With PBE0-D3(BJ)//ωB97X-D3(BJ), we obtain for the gas-phase dissociation Et2S2 → CH3CH2S + CH3CH2S (parent molecule: diethyl disulfide) (remark: not checked against measurements) a bond dissociation energy at 0 K of 2.76 eV.